First-principles data

Calculations on Zr at the symmetric [1-100] tilt grain boundary with (11-22) boundary plane in hcp Ru (most stable site, one solute atom per 0.95 nm²) with r2SCAN meta-GGA yield a shortest Zr–Ru interatomic distance involving the solute of 2.69 angstrom, a net Bader charge of the Zr solute of 1.60 e and a V_Voronoi of the Zr solute of 15.3 Å^3.